Calculations on In interstitial in a-In<sub>2</sub>O<sub>3</sub> (charge state +3, averaged over cells) with r2SCAN+rVV10 on r2SCAN geometries (remark: not checked against measurements; a learned potential made the glass; may be too low, as a lower state was found) yield a barrier to migrate 10 Å from its lowest site of 1.98 eV.

Calculations on Au interstitial in a-Al<sub>2</sub>O<sub>3</sub> (charge state +1, averaged over cells) with HSE06 on r2SCAN geometries (remark: not checked against measurements; a learned potential made the glass; a lower path may be missing) yield a barrier to migrate 10 Å from its lowest site of 3.16 eV.

With PBEsol on r2SCAN geometries, we obtain for an extra Rh atom in silicon-rich hydrogenated amorphous silicon nitride (SiN:H) with 13% H (charge 0, mean over cells) (remark: not checked against measurements; the glass is a bond-switching model) a barrier to migrate 10 Å from its lowest site of 2.56 eV.

Calculations on Ti interstitial in a-HfSiO<sub>4</sub> (charge state +3, averaged over cells) with HSE06 on r2SCAN geometries (remark: not checked against measurements; a learned potential made the glass) yield a barrier to migrate 10 Å from its lowest site of 2.44 eV.